crystal, system, theory, remark, result
amorphous HfO₂/amorphous In₂O₃ heterostructure, "O vacancy with 2 N in place of 2 O beside it (charge +2; 0.6 Å into the amorphous In2O3 from the interface; nearest its centre are Hf at 1.5 Å, N at 1.9 Å and N at 1.9 Å) in a stack", PBEsol on HSE06 geometries, atoms' shifts narrowly missed their lab check; one small model of the interface; includes a wider rearrangement of the stack, "defect-induced initial-state Hf 4f CLS of a single atom at 1.5 Å from the centre of the defect 0.03 eV; defect-induced O 1s BE shift without final-state effects (one atom 2.3 Å from the defect center, lower signed value of the 2 site types there) -0.03 eV; defect-induced O 1s core-level binding energy shift (initial-state approximation, single atom at 2.3 Å from the defect centre, higher-valued of 2 groups there) 0.09 eV; defect-induced initial-state In 3d CLS of a single atom at 2.4 Å from the centre of the defect 0.59 eV; defect-induced initial-state In 3d CLS of a single atom at 2.6 Å from the centre of the defect 0.75 eV; defect-induced O 1s BE shift without final-state effects (one atom 2.7 Å from the defect center, lower signed value of the 2 site types there) 1.19 eV"
amorphous HfO₂/amorphous Al₂O₃ heterostructure, "O vacancy (charge -2; 0.5 Å into the amorphous HfO2 from the interface; nearest its centre are Al at 1.7 Å, Hf at 1.8 Å and Hf at 2.3 Å) in a stack", PBEsol on HSE06 geometries, atoms' shifts narrowly missed their lab check; one small model of the interface; includes a wider rearrangement of the stack, defect-induced initial-state Hf 4f CLS of a single atom at 2.6 Å from the centre of the defect -0.67 eV; defect-induced initial-state O 1s CLS of a single atom at 2.6 Å from the centre of the defect -0.03 eV; defect-induced initial-state O 1s CLS of a single atom at 2.7 Å from the centre of the defect -0.07 eV; defect-induced initial-state O 1s CLS of a single atom at 2.8 Å from the centre of the defect 0.38 eV; defect-induced initial-state Hf 4f CLS of a single atom at 2.9 Å from the centre of the defect 0.00 eV; defect-induced initial-state O 1s CLS of a single atom at 3.0 Å from the centre of the defect 0.00 eV
HfO₂/SiO₂ gate stack on Si(110), "O vacancy (charge 0; 0.9 Å into the amorphous HfO2 from the SiO2/HfO2 interface nearest the channel's upper face; nearest its centre are Hf at 1.9 Å, Hf at 2.1 Å and Hf at 2.1 Å) in a stack", PBEsol on HSE06 geometries, atoms' shifts narrowly missed their lab check; one small model of the interface, "defect-induced initial-state Hf 4f CLS of a single atom at 1.9 Å from the centre of the defect 0.01 eV; initial-state ΔBE(Hf 4f) due to the defect (avg. of 2 atoms, 2.1 Å from defect center) -0.02 eV; defect-induced initial-state O 1s CLS of a single atom at 2.3 Å from the centre of the defect 0.48 eV; defect-induced initial-state O 1s CLS of a single atom at 2.5 Å from the centre of the defect 0.15 eV; defect-induced initial-state O 1s CLS of a single atom at 2.7 Å from the centre of the defect 0.19 eV; defect-induced initial-state O 1s CLS of a single atom at 2.8 Å from the centre of the defect 0.02 eV"